Calculated properties

Within optB88-vdW, Ga4PAs3 (#215) is found to have a volume per atom of 23.3 Å³ per atom.
NiMoP (#189) was studied in optB88-vdW (remark: doubtful: it includes the strain energy of another functional's geometry), where its enthalpy of formation equals -0.21 eV per atom.